DFT results

transition-state theory on r²SCAN+rVV10 predicts that the reaction O-H* + Ru(cymene)(chd) → O-Ru(chd)(cymene·H)* (Ru(cymene)(chd) = (1,3-cyclohexadiene)(p-cymene)ruthenium) on methylated amorphous SiO2 with 2.8 × 10¹⁴ Si-CH3/cm² and 1.4 × 10¹⁴ OH/cm² (SiOCH model) (in-plane cell area 1.45 nm², pressure of the gas 10 Pa) (remark: this method missed its lab check on sticking probabilities; a lower path may exist; one patch of a glass that a learned potential made; the product can fall back, so it assumes a further step that takes 1 s; the slab may have a lower form; with estimated vibrations) has a log10(net TOF / s⁻¹) at 150 °C, without competing reactions of -15.2, a log10(net TOF / s⁻¹) at 250 °C, without competing reactions of -15.4, a log10(net TOF / s⁻¹) at 350 °C, without competing reactions of -15.6 and a log10(net TOF / s⁻¹) at 450 °C, without competing reactions of -15.6.